Simulation summary

## In4PtPdZr2 [P4/mmm]
r2SCAN-L results
remark: doubtful: it includes the strain energy of another functional's geometry
enthalpy of mixing ΔH_mix from the P4/mmm end members ZrPdIn2 and ZrPtIn2: -6.333 meV atom⁻¹

## In8Pt3PdZr4 [I4/mmm]
hybrid DFT (HSE06) results
remark: doubtful: it includes the strain energy of another functional's geometry
enthalpy of mixing ΔH_mix from the P4/mmm end members ZrPdIn2 and ZrPtIn2: -3.171 meV atom⁻¹